Simulation summary

Within DFT-r2SCAN, rhombohedral B₇AsP₆ (R3m, #160) is found to have an E_f of -0.42 eV atom⁻¹.
Within r2SCAN+rVV10, Ba3YBi3 (Cmce) is found to have an E_f of -1.10 eV atom⁻¹.
Within DFT-r2SCAN, CmBO3 (R-3c) is found to have an E_f of -3.15 eV atom⁻¹.
Within DFT-r2SCAN, tetragonal NaLiCaI₄ (P4₁22, #91) is found to have an E_f of -1.61 eV atom⁻¹.
RaLa2O4 (Pnma) was studied in DFT-r2SCAN, where its E_f equals -3.38 eV atom⁻¹.
Within DFT-HSE06, cubic BeAl₂O₄ (Fd3̄m, #227) is found to have an E_f of -3.04 eV atom⁻¹. As measured, BeAl2O4 (orthorhombic, Pnma) has a formation enthalpy of -2301.2 kJ/mol (298 K).
orthorhombic Cs₆Ag₃BiTa₂Te₁₂ (Fddd, #70) was studied in r2SCAN+rVV10, where its E_f equals -0.72 eV atom⁻¹.
hexagonal Cd₃BeTe₄ (P6₃mc, #186) was studied in r2SCAN+rVV10, where its E_f equals -0.48 eV atom⁻¹.
VMn (Pm-3m) was studied in DFT-r2SCAN, where its E_f equals -0.22 eV atom⁻¹.
Within DFT-r2SCAN, rhombohedral ScZr₂TlB₅ (R3̄m, #166) is found to have an E_f of -0.87 eV atom⁻¹.
rhombohedral MgIn₁₀Se₁₀S₆ (R3m, #160) was studied in DFT-r2SCAN, where its E_f equals -0.76 eV atom⁻¹.
Rb2GdScO4 (P2/c) was studied in DFT-r2SCAN, where its E_f equals -2.88 eV atom⁻¹.
rhombohedral In₁₃Ga₁₄Sn₂P₂₇ (R3, #146) was studied in r2SCANh, where its E_f equals -0.40 eV atom⁻¹.
Within DFT-r2SCAN, orthorhombic NbW₂B (Cmcm, #63) is found to have an E_f of -0.41 eV atom⁻¹.
Sc5Zr2N9 (P4/mmm) was studied in DFT-r2SCAN, where its E_f equals -1.83 eV atom⁻¹.
MgBe2(PO4)2 (R3) was studied in DFT-r2SCAN, where its E_f equals -2.72 eV atom⁻¹.